## Sr2HfPtO6 (C2/m), point defect Pt_i^0, supercell size: 30 atoms
DD-RSH-CAM results
calculated width of the largest electronic gap close to EF: 3.043 eV
calculated occupied-unoccupied gap: 3.043 eV

## AgGeTaO5 (C2/c), Na substituting for Ag, 1 in 4
DD-RSH-CAM results
calculated width of the largest electronic gap close to EF: 5.583 eV
calculated occupied-unoccupied gap: 5.583 eV

## SnSi7Ge8 (Pmm2), point defect Al_Si (site 4 of 5), substitution level 1/14
HSE06 results
calculated width of the largest electronic gap close to EF: 0.624 eV
calculated occupied-unoccupied gap: 0.000 eV

## CaGeO3 perovskite (Pnma)
DD-r²SCANH results
calculated width of the largest electronic gap close to EF: 5.011 eV
calculated occupied-unoccupied gap: 5.011 eV